{"compound": "magnesium oxide (100)/molybdenum mononitride (10-10) interface", "method": "r2SCAN+rVV10", "remark": "an idealized interface; this method failed its lab check", "inverse interfacial capacitance density in the static limit [m²/F]": 0.2, "added EOT (electronic + ionic response) [Å]": 0.1}
{"compound": "Cm ScAl3N4(010) on P-6m2 WC(11-20)", "method": "r2SCAN+rVV10", "remark": "an idealized interface; this method failed its lab check", "inverse interfacial capacitance density in the static limit [m²/F]": -0.7, "added EOT (electronic + ionic response) [Å]": -0.2}
{"compound": "tantalum pentoxide (100)/tetragonal molybdenum dioxide (101) interface", "method": "r2SCAN+rVV10", "remark": "an idealized interface; this method failed its lab check", "inverse interfacial capacitance density in the static limit [m²/F]": 0.9, "added EOT (electronic + ionic response) [Å]": 0.3}
{"compound": "Zr3GeO8 (101)/titanium aluminide (101) interface", "method": "r2SCAN+rVV10", "remark": "an idealized interface; this method failed its lab check", "inverse interfacial capacitance density in the static limit [m²/F]": -0.1, "added EOT (electronic + ionic response) [Å]": 0.0}
{"compound": "ScAlN2 (010)/ruthenium aluminide (110) interface", "method": "r2SCAN+rVV10", "remark": "an idealized interface; this method failed its lab check", "inverse interfacial capacitance density in the static limit [m²/F]": -0.5, "added EOT (electronic + ionic response) [Å]": -0.2}
{"compound": "P42/nmc HfO2(101) on P63/mmc Co(0001)", "method": "r2SCAN+rVV10", "remark": "it rests on a soft mode; an idealized interface; this method failed its lab check", "inverse interfacial capacitance density in the static limit [m²/F]": 0.7, "added EOT (electronic + ionic response) [Å]": 0.2}
{"compound": "magnesium oxide (100)/FeCo (110) interface", "method": "r2SCAN+rVV10", "remark": "an idealized interface; this method failed its lab check", "inverse interfacial capacitance density in the static limit [m²/F]": -1.7, "added EOT (electronic + ionic response) [Å]": -0.6}
{"compound": "silica (100) (I-42d)/tungsten carbide (11-20) interface", "method": "r2SCAN+rVV10", "remark": "an idealized interface; this method failed its lab check", "inverse interfacial capacitance density in the static limit [m²/F]": -1.9, "added EOT (electronic + ionic response) [Å]": -0.6}
{"compound": "cubic lanthanum aluminate (110) (distorted by relaxation)/molybdenum (110) interface", "method": "r2SCAN+rVV10", "remark": "an idealized interface; this method failed its lab check", "inverse interfacial capacitance density in the static limit [m²/F]": 0.2, "added EOT (electronic + ionic response) [Å]": 0.1}
{"compound": "aluminum nitride (11-20)/titanium aluminide (101) interface", "method": "r2SCAN+rVV10", "remark": "an idealized interface; this method failed its lab check", "inverse interfacial capacitance density in the static limit [m²/F]": -0.8, "added EOT (electronic + ionic response) [Å]": -0.3}
{"compound": "tetragonal barium titanate (110) (distorted by relaxation)/monolayer tungsten disulfide interface", "method": "r2SCAN+rVV10", "remark": "it rests on a soft mode; an idealized interface; this method failed its lab check", "inverse interfacial capacitance density in the static limit [m²/F]": 9.7, "added EOT (electronic + ionic response) [Å]": 3.3}
{"compound": "aluminum fluoride (11-20)/monolayer tungsten diselenide interface", "method": "r2SCAN+rVV10", "remark": "an idealized interface; this method failed its lab check", "inverse interfacial capacitance density in the static limit [m²/F]": 13.0, "added EOT (electronic + ionic response) [Å]": 4.5}
{"compound": "Pca21 HfO2(100) on Fm-3m NbN(100)", "method": "r2SCAN+rVV10", "remark": "an idealized interface; this method failed its lab check", "inverse interfacial capacitance density in the static limit [m²/F]": 0.6, "added EOT (electronic + ionic response) [Å]": 0.2}
{"compound": "rhombohedral gallium oxide (0001)/aluminum (111) interface", "method": "r2SCAN+rVV10", "remark": "an idealized interface; this method failed its lab check", "inverse interfacial capacitance density in the static limit [m²/F]": 0.0, "added EOT (electronic + ionic response) [Å]": 0.0}
{"compound": "titanium dioxide (100) (P4_2/mnm) (distorted by relaxation)/titanium carbide (100) interface", "method": "r2SCAN+rVV10", "remark": "it rests on a soft mode; an idealized interface; this method failed its lab check", "inverse interfacial capacitance density in the static limit [m²/F]": 0.4, "added EOT (electronic + ionic response) [Å]": 0.1}
{"compound": "Fd-3m C(110) on P42/mnm RuO2(100), which rearranged", "method": "r2SCAN+rVV10", "remark": "an idealized interface; this method failed its lab check", "inverse interfacial capacitance density in the static limit [m²/F]": -4.0, "added EOT (electronic + ionic response) [Å]": -1.4}
{"compound": "tetragonal hafnium oxide (001) (distorted by relaxation)/molybdenum (100) interface", "method": "r2SCAN+rVV10", "remark": "an idealized interface; this method failed its lab check", "inverse interfacial capacitance density in the static limit [m²/F]": 0.2, "added EOT (electronic + ionic response) [Å]": 0.1}
{"compound": "P63/mmc BN(0001) on Fm-3m NbN(100)", "method": "r2SCAN+rVV10", "remark": "an idealized interface; this method failed its lab check", "inverse interfacial capacitance density in the static limit [m²/F]": -0.8, "added EOT (electronic + ionic response) [Å]": -0.3}
{"compound": "Zr3GeO8 (101)/aluminum (111) interface, which rearranged", "method": "r2SCAN+rVV10", "remark": "an idealized interface; this method failed its lab check", "inverse interfacial capacitance density in the static limit [m²/F]": 0.4, "added EOT (electronic + ionic response) [Å]": 0.1}
{"compound": "cubic hafnium oxide (110) (distorted by relaxation)/gold (110) interface", "method": "r2SCAN+rVV10", "remark": "it rests on a soft mode; an idealized interface; this method failed its lab check", "inverse interfacial capacitance density in the static limit [m²/F]": -0.5, "added EOT (electronic + ionic response) [Å]": -0.2}
{"compound": "epitaxial barium titanate/germanium (001) interface, with 6 added O atoms", "method": "r2SCAN+rVV10", "remark": "it rests on a soft mode; an idealized interface; not checked against measurements", "inverse interfacial capacitance density in the static limit [m²/F]": 5.9, "added EOT (electronic + ionic response) [Å]": 2.0}
{"compound": "calcium zirconate (100)/rhodium (100) interface", "method": "r2SCAN+rVV10", "remark": "an idealized interface; this method failed its lab check", "inverse interfacial capacitance density in the static limit [m²/F]": -0.2, "added EOT (electronic + ionic response) [Å]": -0.1}
{"compound": "rhombohedral lanthanum aluminate (01-12)/platinum (100) interface", "method": "r2SCAN+rVV10", "remark": "an idealized interface; this method failed its lab check", "inverse interfacial capacitance density in the static limit [m²/F]": 2.1, "added EOT (electronic + ionic response) [Å]": 0.7}
{"compound": "monoclinic HZO (001)/bcc tungsten (100) interface", "method": "r2SCAN+rVV10", "remark": "an idealized interface; this method failed its lab check", "inverse interfacial capacitance density in the static limit [m²/F]": -0.3, "added EOT (electronic + ionic response) [Å]": -0.1}
{"compound": "calcium hydroxide (0001)/ruthenium (0001) interface", "method": "r2SCAN+rVV10", "remark": "an idealized interface; this method failed its lab check", "inverse interfacial capacitance density in the static limit [m²/F]": -11.3, "added EOT (electronic + ionic response) [Å]": -3.9}
{"compound": "yttrium oxyfluoride (0001)/zirconium nitride (100) interface", "method": "r2SCAN+rVV10", "remark": "an idealized interface; this method failed its lab check", "inverse interfacial capacitance density in the static limit [m²/F]": 0.0, "added EOT (electronic + ionic response) [Å]": 0.0}
{"compound": "rhombohedral alumina (0001)/monolayer molybdenum disulfide interface", "method": "r2SCAN+rVV10", "remark": "an idealized interface; this method failed its lab check", "inverse interfacial capacitance density in the static limit [m²/F]": -0.7, "added EOT (electronic + ionic response) [Å]": -0.3}
{"compound": "lead zirconate (001) (distorted by relaxation)/titanium aluminide (110) interface", "method": "r2SCAN+rVV10", "remark": "carriers leaked into the film; it rests on a soft mode; an idealized interface; this method failed its lab check", "inverse interfacial capacitance density in the static limit [m²/F]": -1.8, "added EOT (electronic + ionic response) [Å]": -0.6}
{"compound": "yttrium oxyfluoride (0001)/palladium (100) interface", "method": "r2SCAN+rVV10", "remark": "an idealized interface; this method failed its lab check", "inverse interfacial capacitance density in the static limit [m²/F]": 1.2, "added EOT (electronic + ionic response) [Å]": 0.4}
{"compound": "P63/mmc BN(0001) on Im-3m Fe(110)", "method": "r2SCAN+rVV10", "remark": "an idealized interface; this method failed its lab check", "inverse interfacial capacitance density in the static limit [m²/F]": -4.5, "added EOT (electronic + ionic response) [Å]": -1.6}
{"compound": "Pm-3m BaZrO3(100) on P63/mmc Ti(10-10)", "method": "r2SCAN+rVV10", "remark": "it rests on a soft mode; an idealized interface; this method failed its lab check", "inverse interfacial capacitance density in the static limit [m²/F]": -0.4, "added EOT (electronic + ionic response) [Å]": -0.1}
{"compound": "tetragonal zirconia (100) (distorted by relaxation)/silver (110) interface", "method": "r2SCAN+rVV10", "remark": "it rests on a soft mode; an idealized interface; this method failed its lab check", "inverse interfacial capacitance density in the static limit [m²/F]": 3.9, "added EOT (electronic + ionic response) [Å]": 1.4}